First-principles data

RPBE//r2SCAN+rVV10 gives the reaction O-H* + Ta(NMe2)5 → O-Ta(NMe2)4* + HNMe2 (first ligand exchange) on amorphous HfO2 with 6.7 OH per nm² (1.19 nm² cell) (remark: r2SCAN+rVV10 missed its lab check on barriers; a barrierless path may exist; one patch of a glass that a learned potential made; the path ends above the lowest product, and the step's own rise may be far lower) a max(E_j − E_i) over all states i and later states j of the reaction path, including the desorbed state of 1.69 eV.
r2SCAN+rVV10 predicts that the ligand transfer F* + BCl3 → Cl* + BFCl2, which hands Cl to a top Al atom (originally bonded to 2 O and 2 F) on fluorinated α-Al2O3(0001) with 10.2×10¹⁴ F/cm² (1.37 nm² cell) (remark: this method missed its lab check on barriers; a lower path may exist; a more strongly bound state lies off this path; the starting site has a lower form) has a largest cumulative energy rise from any state to a later one on the reaction and desorption pathway of 0.36 eV.
r2SCAN+rVV10 predicts that the ligand transfer F* + Ga(NMe2)3 → NMe2* + GaF(NMe2)2, which hands NMe2 to a top Si atom (originally bonded to 3 O and 1 F) on amorphous SiO2 with 4.1 F per nm² (1.45 nm² cell) (remark: this method missed its lab check on barriers; a lower path may exist; one patch of a glass that a learned potential made; other bonds change too; the saddle may be that of another motion; the surface is metastable, as it has a lower form) has a largest cumulative energy rise from any state to a later one on the reaction and desorption pathway of 1.25 eV.
RPBE//r2SCAN+rVV10 predicts that the etch step *Zn + *OH + HI(g) → *Zn-I + H2O(g) (HI turning OH into H2O) on hexagonal wurtzite ZnO(0001) hydroxylated to 5.6 bridging OH per nm² (1.08 nm² cell) (remark: not checked against measurements; a better way to the gas may need less; no saddle was found; the polar slab has an unscreened field) has a max(E_later − E_earlier) over all pairs of states on the reaction pathway, desorption included of 0.59 eV.
rev-vdW-DF2 predicts that inward diffusion of H at the ferromagnetic Ni(100) surface (1.8 H atoms/nm², from its most stable site on the surface to that up to 2.15 Å deep) (remark: this method missed its lab check) has an energy barrier for the entire pathway, neglecting zero-point vibrational energy of 1.02 eV, a zero-point energy correction to the barrier of 0.07 eV and a preexponential factor A at 300 °C of 5.6e+12 s⁻¹.
RPBE on rescaled rev-vdW-DF2 geometries predicts that O out-diffusion at the Ru(0001) surface (the most weakly bound atom of an adsorbed layer of 10.5 O atoms/nm² (6 per cell), with the others left on the surface, from its most stable site 2.15 to 4.3 Å deep to that up to 2.15 Å deep) (remark: not checked against measurements) has an energy barrier for the entire pathway, neglecting zero-point vibrational energy of 1.23 eV.
r2SCAN+rVV10 on rescaled rev-vdW-DF2 geometries gives outward F diffusion at Ti5Si3(0001) (Si/Ti termination) (the most weakly bound atom of an adsorbed layer of 4.2 F atoms/nm² (2 per cell), with the others left on the surface, from its most stable site up to 2.15 Å deep to that on the surface) (remark: not checked against measurements; the slab may have a lower magnetic state; run without spin, though it may be magnetic; the saddle leads to a state with another adatom moved) an energy barrier for the entire pathway, neglecting zero-point vibrational energy of 1.06 eV.
HSE06-D3(BJ)//r2SCAN+rVV10 gives the ligand transfer F* + SOCl2 → Cl* + SOFCl, which hands Cl to a top Al atom (originally bonded to 4 F and 2 O) on a-AlOF (1.39 nm² cell) (remark: r2SCAN+rVV10 missed its lab check on barriers; a higher saddle may lie on the way; a lower path may exist; includes a rearrangement after desorption; one site of one small amorphous model; the barrier may be largely the molecule's release from another site; the starting site has a lower form) a largest cumulative energy rise from any state to a later one on the reaction and desorption pathway of 1.61 eV.